First-principles data

Within optB88-vdW//rev-vdW-DF2, the reaction Ir(MeCp)(chd)* → Ir(MeCp)* + chd* on Ir(211) precovered with 7.7 O per nm² (1.82 nm² cell, chd: 1,3-cyclohexadiene) (remark: the same calculation in rev-vdW-DF2 missed its lab check on clean surfaces' barriers; an adsorbate's ring lies on the surface, and has nearly left its metal; an adsorbed state may be short-lived; the barrier may be far too high, as the path may not begin at the reactant's lowest pose; DFT didn't follow the whole path) is found to have an activation barrier from the adsorbed reactant of 0.65 eV.
an individual Mg adatom at the Cu(111) B-step with triangular microfacets was studied in DFT (PBEsol) (remark: the same calculation in r2SCAN+rVV10 missed its lab check on metal adatoms), where its adsorption energy at the step's foot, from the free atom (negative if bound) equals -2.556 eV.
An In atom (with a share of the trapped electrons; neighbours O at 2.11, 2.16, 2.31 and 2.48 Å; nearest metal Ga at 2.65 Å; 1.61 Å from the defect) at an O vacancy holding one H (charge -1; as H on metal; the missing O was bonded to 2 In and 1 Ga; nearest metals In at 1.6 Å, Ga at 1.8 Å, In at 2.2 Å, In at 3.5 Å and In at 3.5 Å) in amorphous oxide of In and Ga in the atomic ratio 2:1 was studied in HSE06 on r²SCAN geometries (remark: such values missed their lab check, which had only other elements; a learned potential made the glass; it may ionize in a larger cell; metals trap two of the electrons, and in HSE06 such forms are almost never as stable as charge +1), where its quadrupole coupling C_Q of ¹¹⁵In equals 437 MHz and its field-gradient asymmetry η equals 0.67.
Within r2SCAN meta-GGA, the C-N pair (C<sub>Si</sub>–N<sub>O</sub>) in quartz (silica) [P3<sub>2</sub>21, no. 154] (lowest-energy structure taken separately for each charge) (remark: not checked against measurements) is found to have a relaxation volume (charge 0) of -24.2 Å³.
Within r2SCAN meta-GGA, an interstitial W in OSG (SiCOH) (a quarter of bridging linkages CH<sub>2</sub>) (mean over the most stable site of each cell) (remark: not checked against measurements; the glass is a bond-switching model) is found to have a transition level above valence band (+2/+1) of 0.74 eV and a transition level above valence band (+1/0) of 1.91 eV.
the Si<sub>3</sub>H<sub>8</sub>* → SiH<sub>3</sub>SiH<sub>2</sub>* + SiH<sub>3</sub>* step on Si-terminated tetragonal-phase MoSi<sub>2</sub>(112) at a N(CH<sub>3</sub>)<sub>2</sub> pre-coverage of 4.0 nm⁻² (surface cell area 1.24 nm²) was studied in harmonic transition-state theory on RPBE//rev-vdW-DF2 (remark: an adsorbed state may be short-lived; only an estimate, as no saddle converged), where its log10 of the backward rate constant in s⁻¹ (300 °C, per site at unit coverages) equals -1.8.
Within PBEsol ΔSCF on r²SCAN+rVV10 geometries, a surface Hf atom (bonded to 6 O, and to O of the adsorbate; 1.9 Å below the adsorbate-free surface's top heavy atom; one of 2 alike) beside intact adsorbed 2,2,6,6-tetramethyl-3,5-heptanedione (enol) on HfO<sub>2</sub>(-111) (monoclinic, hydroxylated, 2.3 terminal OH nm⁻² + 2.3 bridging OH nm⁻²) (adsorbed at a surface density of 0.57 × 10¹⁴ per cm²) (remark: its lab check passed, but had no case like this; its calibration, in a metal, may not carry over; at best metastable, as a reacted form is lower; less sure for a transition metal in a compound) is found to have a core-level Hf 4f7/2 binding energy (from the vacuum level of the adsorbate-free surface, calibrated to one measured line) of 21.12 eV.
Within PBE0-D3(BJ)//ωB97X-D3(BJ), the gas-phase dissociative electron attachment e⁻ + CuF(hfac) → Cu(hfac)⁻ + F (hfac: hexafluoroacetylacetonato) (remark: not checked against measurements) is found to have a thermochemical threshold energy at 0 K of 2.17 eV.
P-4m2 Si<sub>3</sub>Ge with 7.5×10²⁰ Mn atoms/cm³ occupying 6.25% of the Ge positions (long-range-ordered alloy, regularly spaced neutral dopants, constrained to the pristine r2SCAN cell, no SO coupling) was studied in HSE06 on r²SCAN geometries (remark: not checked against measurements; its carriers are neither clearly free nor bound), where its energy of the conduction valley at 0.33 of the way from Γ to Z relative to the band edge (undoped host) equals 0.179 eV and its change on doping in the energy of the conduction valley at 0.33 of the way from Γ to Z relative to the band edge equals -0.037 eV.
Within HISS, C_O near the a-HfO<sub>2</sub>/a-InGaZnO<sub>4</sub> interface (3.7 Å into the a-InGaZnO<sub>4</sub> from interface 2) (remark: one site in one model; shallow levels aren't counted; includes a wider rearrangement of the stack) is found to have a stable charge with the Fermi level at the VBM of amorphous InGaZnO4 of 6 e and a stable charge with the Fermi level at the CBM of amorphous InGaZnO4 of 4 e.
Within HSE06 hybrid DFT, a normal Si–Si bond plus 2 extra Cl atoms near the interface of SiO<sub>2</sub> with Si(001) (model 2) (1.9 Å deep in Si, measured from interface 1) (remark: one site in one model; its depth differs with its charge; not checked against measurements) is found to have a binding energy (positive if bound) relative to 2 free Cl atoms (charge 0 before and after) of 3.97 eV, a binding energy (positive if bound) relative to 2 free Cl atoms (Fermi level at the VBM of Si) of 3.97 eV, a binding energy (positive if bound) relative to 2 free Cl atoms (Fermi level at mid-gap of Si) of 3.97 eV and a binding energy (positive if bound) relative to 2 free Cl atoms (Fermi level at the CBM of Si) of 3.97 eV.
Mg-site Ta in ordered Mg<sub>0.25</sub>Zn<sub>0.75</sub>Se [P-43m, no. 215] (ordered alloy) was studied in HSE06 hybrid DFT (remark: spin-orbit coupling matters here, and is left out; less sure for a partly filled d or f shell; the host's gap may be too narrow), where its transition level above valence band (+3/+2) equals 0.58 eV, its transition level below conduction band (+3/+2) equals 2.06 eV, its transition level above valence band (+2/+1) equals 1.08 eV and its transition level below conduction band (+2/+1) equals 1.56 eV.